Simulation summary

- Cu(100)/Na₂HgO₂(001): r2SCAN+rVV10 shortest nearest-neighbor distance across the interface 2.69 angstrom, interface dipole potential 1.78 eV
- I4/mmm ZrH2(112) on F-43m SiGe(110): r2SCAN+rVV10 (remark: this method failed a lab check: work of separation) ideal work of separation 2.15 J/m²
- P63/mmc CuAlO2(11-20) on Fm-3m ZrO2(110): r2SCAN+rVV10 ideal work of separation 1.87 J/m², shortest nearest-neighbor distance across the interface 1.80 angstrom, interface dipole potential 0.891 eV
- NiSi₃P₄(100) deposited on Ca₄As₂O(001): r2SCAN+rVV10 with HSE06 band edges VBM of NiSi₃P₄ relative to Ca₄As₂O 0.241 eV, CBM of NiSi₃P₄ relative to Ca₄As₂O -0.706 eV
- Ar(111) deposited on CdAs₂(100): r2SCAN+rVV10 with HSE06 band edges VBM of Ar relative to CdAs₂ -6.59 eV, CBM of Ar relative to CdAs₂ 2.91 eV
- zinc-blende ZnS [F-43m]: the Wannier-Mott model (on r2SCAN's masses and permittivity) (remark: by the Wannier-Mott model) computed electron–hole binding energy counted in the optical gap E_opt 0.06 eV
- ThOS(001) deposited on CdBr₂(0001) [4H polytype]: r2SCAN+rVV10 with HSE06 band edges VBM of ThOS relative to CdBr₂ 1.27 eV, CBM of ThOS relative to CdBr₂ -0.766 eV
- R-3m RbNdO2(10-14) on I-42d CuInS2(110): r2SCAN+rVV10 ideal work of separation 0.709 J/m², shortest nearest-neighbor distance across the interface 2.05 angstrom, interface dipole potential -1.81 eV
- AuGa₂ in contact with AlGaSb₂(110): DFT (r2SCAN) specific interface energy γ_i 0.511 J/m²
- TeO₂(100)–Ag(001) interface: r2SCAN+rVV10 with HSE06 band edges Φ_Bn 1.37 eV
- TiS₂ contact to antimonene monolayer: r2SCAN+rVV10 rigid work of separation 0.270 J/m², out-of-plane spacing between the 2D layer and the electrode 3.32 angstrom, contact work function 5.94 eV, sheet-induced vacuum level shift -0.836 eV
- titanium nitride (Ti₆N₅) [C2/m]: DFT (r2SCAN) minimum matching area on GaN(0001) within 2% lattice mismatch 167 Å², misfit strain for the best simple lattice match to GaN(0001) 6.5 %